Computed values

LAK run on Ge2ZrSnO6 (R3m), ε_biax = +1% in the (10-10) plane finished: average electron effective mass = 0.75 m0
PBE+D4 run on 3C-silicon carbide (F-43m), under +3.6% shear between [001] and [110] (remark: doubtful) finished: average electron effective mass = 0.29 m0; vs measured: unstrained SiC (zincblende, F-43m): electron mass 0.31 m_e